1. Ba2Co4Ge3As [Amm2]: DFT (r2SCAN) Fermi-level density of states 0.27 per eV per atom
2. V<sub>2</sub>Hf [I4<sub>1</sub>22, tetragonal]: DFT (r2SCAN) Fermi-level density of states 1.24 per eV per atom